DFT results

We ran r²SCAN on ZrAl4C4 (P-3m1, trigonal) and found that its density is 3.86 g/cm³, its energy above competing phases is 18 meV/atom, its cohesive energy is 6.01 eV/atom and its states at Fermi level is 0.14 per eV per atom.

We ran r2SCAN+rVV10 on MgCdTe2 (P-4m2, tetragonal) and found that its density is 4.79 g/cm³, its energy above competing phases is 3 meV/atom and its cohesive energy is 2.81 eV/atom.

When BiPd2Te2 (P63/mmc, hexagonal) is calculated with r2SCAN+rVV10, the density is 9.44 g/cm³, the energy above competing phases is 30 meV/atom, the cohesive energy is 3.63 eV/atom and the states at Fermi level is 0.48 per eV per atom.

We ran r²SCAN on URu2Zn (P4/mmm) and found that its density is 13.36 g/cm³, its energy above competing phases is -97 meV/atom, its cohesive energy is 5.26 eV/atom and its states at Fermi level is 0.49 per eV per atom.

When Cr3Si-type Mo3Si is calculated with r²SCAN, the density is 9.00 g/cm³, the energy above competing phases is -64 meV/atom, the cohesive energy is 5.71 eV/atom and the states at Fermi level is 0.44 per eV per atom. When it is measured, the density is 8.97 g/cm³ (A15, from lattice constants, X-ray).

We ran r²SCAN on LaNi3Ge2 (Imma, orthorhombic) and found that its density is 8.11 g/cm³, its energy above competing phases is 121 meV/atom, its cohesive energy is 4.74 eV/atom and its states at Fermi level is 0.59 per eV per atom.

When CaCu5-type SrCu5 is calculated with r²SCAN, the density is 7.17 g/cm³, the energy above competing phases is 0 meV/atom, the cohesive energy is 3.59 eV/atom and the states at Fermi level is 0.47 per eV per atom.

We ran r²SCAN on La3B2N4 (Immm, orthorhombic) and found that its density is 6.40 g/cm³, its energy above competing phases is -17 meV/atom, its cohesive energy is 6.33 eV/atom and its states at Fermi level is 0.12 per eV per atom. In the lab, it shows a density of 6.42 g/cm³ (orthorhombic, calculated from X-ray cell, X-ray diffraction).

When MnNb4S8 (P63/mmc, hexagonal) is calculated with r²SCAN, the density is 4.65 g/cm³, the energy above competing phases is -10 meV/atom, the cohesive energy is 5.35 eV/atom and the states at Fermi level is 0.39 per eV per atom. Experiment gives Mn0.25NbS2 (alloy, hexagonal, P63/mmc) a density of 4.65 g/cm³.

We ran GGA-PBEsol on Hf3GeN (Cmcm) and found that its density is 13.06 g/cm³, its energy above competing phases is -31 meV/atom and its states at Fermi level is 0.40 per eV per atom.

When chalcopyrite AgInSe2 is calculated with r²SCAN, the density is 5.63 g/cm³, the energy above competing phases is -34 meV/atom and the cohesive energy is 3.12 eV/atom. Experiment gives it a density of 5.81 g/cm³ (chalcopyrite, X-ray) and a cohesive energy of 3.122 eV per atom (heat of atomization).

We ran r2SCAN+rVV10 on PrAgAs2 (P4/nmm, tetragonal) and found that its density is 7.60 g/cm³, its energy above competing phases is 13 meV/atom and its states at Fermi level is 0.21 per eV per atom.

We ran r2SCAN+rVV10 on In4SeS5 (P3m1, trigonal) and found that its density is 4.72 g/cm³, its energy above competing phases is 22 meV/atom and its cohesive energy is 3.60 eV/atom.

When Rh18Zn10AlB8 (P4/mbm, tetragonal) is calculated with r²SCAN, the density is 9.73 g/cm³, the energy above competing phases is 16 meV/atom, the cohesive energy is 4.99 eV/atom and the states at Fermi level is 0.25 per eV per atom.

We ran r²SCAN on CaMg2N2 (P-3m1) and found that its density is 2.97 g/cm³, its energy above competing phases is -48 meV/atom and its cohesive energy is 4.00 eV/atom.

When Hf2NbTe2 (I4/mmm, tetragonal) is calculated with r2SCAN+rVV10, the density is 9.75 g/cm³, the energy above competing phases is -39 meV/atom, the cohesive energy is 5.72 eV/atom and the states at Fermi level is 0.43 per eV per atom.